When a fluorine-for-oxygen substitution in hafnon (HfSiO4) (spin state with total moment 1 μB for defect charge 0 and 0 μB for defect charge -1) is calculated with HISS (remark: one charge is never the lowest (negative U); such barriers missed their lab check, and real ones can be far lower), the electron capture barrier Eb (classical, CCD, initial charge state q = 0) is 0.05 eV, the electron capture barrier from Marcus theory (initial charge state 0) is 0.04 eV and the Marcus-theory energy barrier to hole capture, initial charge -1 is 1.46 eV.
When a carbon-for-oxygen substitution in HfZrO4 (space group Pc, #7) (2Hf+2Zr-coordinated O site (mean 2.19 Å), net spin polarization 0 μB in the +2 charge state and 1 μB in the +1 charge state, +2 state taken in its metastable configuration) is calculated with HSE06 (remark: one charge is never the lowest (negative U); such barriers missed their lab check, and real ones can be far lower), the electron capture barrier Eb (classical, CCD, initial charge state q = +2) is 0.48 eV and the electron capture barrier from Marcus theory (initial charge state +2) is 0.42 eV.
We ran DD-r2SCAN on a chlorine-for-carbon substitution neighboring a hydrogen interstitial defect in 4H-SiC (quasi-cubic (k) C site, total magnetic moment 1 μB for q = +1 and 0 μB for q = 0, metastable configuration for q = 0) (remark: depends on the cell's size; such barriers missed their lab check, and real ones can be far lower) and found that its electron capture barrier Eb (classical, CCD, initial charge state q = +1) is 0.08 eV and its electron capture barrier from Marcus theory (initial charge state +1) is 0.01 eV.
When a titanium-for-aluminum substitution neighboring a hydrogen interstitial defect in AlN (net magnetization 1 μB (q = +1), 0 μB (q = 0), metastable geometry for q = +1) is calculated with HSE06 (remark: one charge is never the lowest (negative U); such barriers missed their lab check, and real ones can be far lower), the electron capture barrier Eb (classical, CCD, initial charge state q = +1) is 1.72 eV, the electron capture barrier from Marcus theory (initial charge state +1) is 2.36 eV, the classical activation energy for hole capture at charge 0, from the CC diagram is 0.04 eV and the Marcus-theory energy barrier to hole capture, initial charge 0 is 0.01 eV.
We ran r2SCAN on a palladium-for-zirconium substitution in monoclinic ZrO2 (net magnetization 1 μB (q = -1), 0 μB (q = -2), metastable geometry for q = -1) (remark: the carrier changes its orbital on the way; the host also self-traps holes; from an extrapolated curve; such barriers missed their lab check, and real ones can be far lower) and found that its classical activation energy for hole capture at charge -2, from the CC diagram is 0.06 eV.
We ran HSE06 on a silver-for-indium substitution in bixbyite In2O3 (6-fold O-coordinated In site, mean distance 2.18 Å, total magnetic moment 1 μB for q = +1 and 0 μB for q = 0, metastable configuration for q = 0) (remark: a lower electronic state was found; such barriers missed their lab check, and real ones can be far lower) and found that its electron capture barrier Eb (classical, CCD, initial charge state q = +1) is 0.09 eV and its electron capture barrier from Marcus theory (initial charge state +1) is 0.13 eV.
We ran HISS on a palladium-for-titanium substitution in rutile TiO2 (space group P42/mnm, #136) (spin state with total moment 2 μB for defect charge +2 and 1 μB for defect charge +1) (remark: the same atoms are lower as another defect; depends on the cell's size; the host also self-traps holes; from an extrapolated curve; such barriers missed their lab check, and real ones can be far lower) and found that its classical activation energy for hole capture at charge +1, from the CC diagram is 0.04 eV and its Marcus-theory energy barrier to hole capture, initial charge +1 is 0.03 eV.
When interstitial B in C (space group Fd-3m) (net spin 0 μB at charge +1 and 1 μB at charge 0, in a metastable form at charge +1) is calculated with HSE06 (remark: such barriers missed their lab check, and real ones can be far lower), the classical activation energy for hole capture at charge 0, from the CC diagram is 0.98 eV and the Marcus-theory energy barrier to hole capture, initial charge 0 is 1.71 eV.
When a vacancy of Si next to interstitial H in β-Si3N4 (space group P63/m) (net spin 0 μB at charge -1 and 1 μB at charge -2, in a metastable form at charge -2) is calculated with r2SCAN (remark: one charge is never the lowest (negative U); the carrier moves to other atoms on the way, and a lower barrier may exist; one vibration describes it poorly; such barriers missed their lab check, and real ones can be far lower), the electron capture barrier Eb (classical, CCD, initial charge state q = -1) is 0.01 eV.
When a fluorine-for-oxygen substitution neighboring a fluorine interstitial defect in InGaZnO4 (space group P2/m, #10) (cation-ordered structure, O site coordinated by 2 Ga + 2 Zn, average distance 1.99 Å, total magnetic moment 2 μB for q = +2 and 1 μB for q = +1, metastable configuration for q = +1) is calculated with HSE06 (remark: from an extrapolated curve; such barriers missed their lab check, and real ones can be far lower), the electron capture barrier Eb (classical, CCD, initial charge state q = +2) is 0.59 eV, the electron capture barrier from Marcus theory (initial charge state +2) is 0.64 eV, the classical activation energy for hole capture at charge +1, from the CC diagram is 0.22 eV and the Marcus-theory energy barrier to hole capture, initial charge +1 is 0.22 eV.
When a tantalum interstitial defect in GaAs (spin state with total moment 2 μB for defect charge +1 and 1 μB for defect charge 0) is calculated with HISS (remark: such barriers missed their lab check, and real ones can be far lower), the electron capture barrier Eb (classical, CCD, initial charge state q = +1) is 0.00 eV, the electron capture barrier from Marcus theory (initial charge state +1) is 0.00 eV and the Marcus-theory energy barrier to hole capture, initial charge 0 is 2.06 eV.
When a chromium-for-aluminum substitution in rhombohedral LaAlO3 (spin state with total moment 1 μB for defect charge +2 and 2 μB for defect charge +1) is calculated with HISS (remark: a lower electronic state was found; the carrier changes its orbital on the way; such barriers missed their lab check, and real ones can be far lower), the classical activation energy for hole capture at charge +1, from the CC diagram is 0.08 eV and the Marcus-theory energy barrier to hole capture, initial charge +1 is 0.08 eV.
When a lanthanum-for-calcium substitution in α-CaF2 (net magnetization 1 μB (q = 0), 0 μB (q = -1), metastable geometry for q = 0) is calculated with HISS (remark: a lower electronic state was found; such barriers missed their lab check, and real ones can be far lower), the electron capture barrier Eb (classical, CCD, initial charge state q = 0) is 0.01 eV and the electron capture barrier from Marcus theory (initial charge state 0) is 0.01 eV.
When a beryllium-for-gallium substitution neighboring a zinc-for-gallium substitution in GaN (spin state with total moment 1 μB for defect charge -1 and 0 μB for defect charge -2) is calculated with r2SCAN (remark: the pair isn't bound at some charges; such barriers missed their lab check, and real ones can be far lower), the electron capture barrier Eb (classical, CCD, initial charge state q = -1) is 0.72 eV.
When a nitrogen-for-sulfur substitution in 2H-MoS2 (spin state with total moment 1 μB for defect charge 0 and 0 μB for defect charge -1) is calculated with HISS (remark: from an extrapolated curve; such barriers missed their lab check, and real ones can be far lower), the electron capture barrier Eb (classical, CCD, initial charge state q = 0) is 2.05 eV and the classical activation energy for hole capture at charge -1, from the CC diagram is 0.39 eV.
We ran r2SCAN on a sulfur-for-oxygen substitution neighboring a hydrogen interstitial defect in monoclinic HfO2 (space group P21/c, #14) (at the O site with 3 Hf neighbors (average distance 2.08 Å), spin moment 0 μB in the +1 charge state and 1 μB in the 0 charge state) (remark: one charge is never the lowest (negative U); from an extrapolated curve; such barriers missed their lab check, and real ones can be far lower) and found that its electron capture barrier Eb (classical, CCD, initial charge state q = +1) is 0.13 eV and its electron capture barrier from Marcus theory (initial charge state +1) is 0.14 eV.